Within DFT (LDA), zinc-blende magnesium selenide in #216 (under biaxial strain of -1.2% in the (001) plane) is found to have a calculated smallest direct gap of 2.540 eV. In the lab, unstrained MgSe (zinc blende, F-43m) shows a band gap of 4.05 eV (300 K).
Within MN15, K2Mg2AsBi in #99 is found to have a calculated smallest direct gap of 2.034 eV.
Within hybrid DFT (HSE06), CsI2 in #12 (under biaxial strain of -2% in the (100) plane) is found to have a calculated smallest direct gap of 2.314 eV.
R-niobium pentoxide was studied in AK13, where its calculated smallest direct gap equals 3.290 eV. Experimentally, Nb2O5 (orthorhombic, Pbam) has a band gap of 3.5 eV.
Sr6S5Se in #12 (under biaxial strain of +1.5% in the (001) plane) was studied in TASK, where its calculated smallest direct gap equals 4.307 eV.
La2O2Se in I4/mmm (+1% biaxial strain in the (001) plane) was studied in DFT (r2SCAN), where its calculated smallest direct gap equals 3.025 eV.
Within hybrid DFT (HSE06), ScAlN2 in R-3m is found to have a calculated smallest direct gap of 3.826 eV.
Within MGGAC, Al5P2AsSb2 in #160 is found to have a calculated smallest direct gap of 1.600 eV.
Cd2Hg2SeS2Te in Pm was studied in Hartree-Fock, where its calculated smallest direct gap equals 6.063 eV.
Within BEEF-vdW, SrCO3 (strontium carbonate) in #160 (uniaxially strained by -1.5% along [0001]) is found to have a calculated smallest direct gap of 4.785 eV.
Mg3HgS4 in #215 (pressurized to 3 GPa) was studied in PBEsol+D3(BJ), where its calculated smallest direct gap equals 2.055 eV.
AgAuS2 in #12 (+2% uniaxial deformation along [100], cell otherwise fixed) was studied in HSE06+D3(BJ) (remark: doubtful), where its calculated smallest direct gap equals 1.778 eV.
Within TPSSh, KHBr2 in #166 (uniaxially strained by -1.2% along [1-100]) is found to have a calculated smallest direct gap of 5.599 eV.
Within DFT (r2SCAN), monoclinic NiP2 in C2/c is found to have a calculated smallest direct gap of 0.557 eV. Experimentally, it has a band gap of 0.5 eV (monoclinic, polycrystal, thermal gap, extrapolated to 0 K, resistivity versus temperature).
Within hybrid DFT (HSE06), NaH3N3C3O3Cl in #160 (under biaxial strain of -0.75% in the (0001) plane) is found to have a calculated smallest direct gap of 6.467 eV.
Within TASK, RbKCaSnO4 in #10 is found to have a calculated smallest direct gap of 3.962 eV.